First-principles data

formula	symmetry	case	lab value	functional	remark	electron effective mass [mₑ]
GaAl<sub>3</sub>PAs<sub>3</sub>	R3m	under biaxial strain of -2% in the (0001) plane	-	GGA-PBE	-	0.33
SrCaPb2O6	I-42m	-	-	DFT-LDA	-	0.18
In<sub>2</sub>SSe<sub>2</sub>	P-3m1	-	-	mBJ	-	0.35
Cd<sub>5</sub>ZnS<sub>6</sub>	R3	(0001) biaxial strain, ε<sub>∥</sub> = -3%, ε<sub>⊥</sub> = 0	-	GGA-PBEsol	-	0.13
BaO	P4/nmm	in the PbO lattice	unstrained BaO (phase not stated): electron mass 0.59 m_e (600 K, Hall mobility)	GGA-PBEsol	-	0.43
Pb<sub>2</sub>ZrSnO<sub>6</sub>	R3m	-	-	GGA-PBE	-	0.34
BaSr2Ti3O9	Cmmm	-	-	revPBE	-	0.59
Mg<sub>2</sub>CdZnS<sub>4</sub>	P4mm	-	-	GGA-PBEsol	doubtful	0.31